DFT results

Task: estimate the B3LYP result for MgZn₁₅Ga₈O₁₆N₈ (P1).
Answer: enthalpy of formation -1.31 eV/atom